{"compound": "MnMgSe2", "space_group": "R3m", "method": "r2SCAN+rVV10", "vibrational Helmholtz energy A_vib at 200 K [meV per atom]": 6}
{"compound": "AuCu4Pt", "space_group": "Immm", "method": "r2SCAN meta-GGA", "principal component of the electric field gradient at the gold site [×10²¹ V/m²]": -27.7, "EFG asymmetry parameter η at the Au site": 0.07, "magnitude of the Au quadrupole coupling constant [MHz]": 366, "highest-frequency Au NQR line [MHz]": 183}
{"compound": "CuZrMg", "space_group": "P-62m", "method": "r2SCAN meta-GGA", "Curie temp. [K]": 73, "mean-field critical temperature [K]": 89, "Curie–Weiss θ [K]": 89}
{"compound": "GaSr2GeN", "space_group": "P21/m", "system": "substitutional O on the N site (O(N)), in the growth that favours it most", "method": "r2SCAN with HSE06 band edges", "remark": "further charges may be stable", "defect formation energy at the valence band maximum (q = +1) [eV]": 0.50, "defect formation energy at the valence band maximum (q = 0) [eV]": 0.98}
{"compound": "Ba2Au5Ge2", "space_group": "P4/mmm", "method": "r2SCAN meta-GGA", "daylight transmission at 10 nm thickness [%]": 42}
{"compound": "ErOsB2", "space_group": "Pnma", "system": "189Os Mössbauer spectrum", "method": "r2SCAN meta-GGA", "Mössbauer quadrupole coupling of osmium [mm/s]": 11.91, "principal component of the electric field gradient at the osmium site [×10²¹ V/m²]": 16.7, "EFG asymmetry parameter η at the Os site": 0.71}
{"compound": "IrNb4Ta5", "space_group": "P4/mmm", "system": "Ir-193 Moessbauer spectrometry", "method": "r2SCAN meta-GGA", "Ir quadrupole splitting [mm/s]": -4.80, "principal component of the electric field gradient at the iridium site [×10²¹ V/m²]": -31.2, "EFG asymmetry parameter η at the Ir site": 0.00}
{"compound": "VLiSeS", "space_group": "P-3m1", "method": "r2SCAN shifted to the HSE06 gap", "direct absorption coefficient at 589 nm [per μm]": 31}
{"compound": "MgNbCoIr", "space_group": "F-43m", "method": "r2SCAN + spin-orbit coupling", "local orbital moment on Co for spin quantisation along the c axis [μB]": 0.045, "local orbital moment on Ir for spin quantisation along the c axis [μB]": 0.028, "m_orb(Co) for M ∥ a [μB]": 0.041, "m_orb(Ir) for M ∥ a [μB]": 0.015}
{"compound": "AuPrGe", "space_group": "P63mc", "method": "r2SCAN meta-GGA", "principal component of the electric field gradient at the gold site [×10²¹ V/m²]": 38.1, "EFG asymmetry parameter η at the Au site": 0.00, "magnitude of the Au quadrupole coupling constant [MHz]": 504, "highest-frequency Au NQR line [MHz]": 252}
{"compound": "HfRh3B", "space_group": "Pm-3m", "system": "electrons", "method": "HSE06 + spin-orbit coupling", "Seebeck coefficient at room temperature and a carrier concentration of 1e+18 cm⁻³ [μV/K]": -42}
{"compound": "Mo2ScTlO8", "space_group": "P-3m1", "system": "hole-type charge carriers", "method": "HSE06 + spin-orbit coupling", "Seebeck coefficient at 600 K and a carrier concentration of 1e+18 cm⁻³ [μV/K]": 744, "Seebeck coefficient at 600 K and a carrier concentration of 1e+19 cm⁻³ [μV/K]": 545, "Seebeck coefficient at 600 K and a carrier concentration of 1e+20 cm⁻³ [μV/K]": 348, "Seebeck coefficient at 600 K and a carrier concentration of 1e+21 cm⁻³ [μV/K]": 157}
{"compound": "AlGaIr2Ta2Li2", "space_group": "P-4m2", "method": "r2SCAN meta-GGA", "principal component of the electric field gradient at the iridium site [×10²¹ V/m²]": -3.48, "EFG asymmetry parameter η at the Ir site": 0.95, "magnitude of the Ir quadrupole coupling constant [MHz]": 68.6, "highest-frequency Ir NQR line [MHz]": 39.1}
{"compound": "α-Si3N4", "space_group": "P31c", "system": "Ba on Si's site, site 6c at 0.08 0.51 0, in the growth that favours it most", "method": "r2SCAN with HSE06 band edges", "remark": "further charges may be stable", "formation energy (EF = Eg/2) [eV]": 6.29}
{"compound": "WMoSe2S2", "space_group": "P-3m1", "method": "r2SCAN+rVV10 shifted to the HSE06 gap", "direct absorption coefficient at 589 nm [per μm]": 8.5, "theoretical maximum power conversion efficiency of a 0.5 μm thick solar cell from direct absorption [%]": 13.7}
{"compound": "Ag2NiCoF7", "space_group": "Imma", "method": "r2SCAN+U", "first-order pressure coefficient of the electronic gap [meV/GPa]": -53.5, "calculated change in band gap per unit volumetric strain [eV]": 4.50, "calculated derivative of the smallest direct gap with respect to ln V [eV]": 4.32, "slope of ln(magnetic moment) vs. ln(volume)": 0.05, "K [GPa]": 84.0}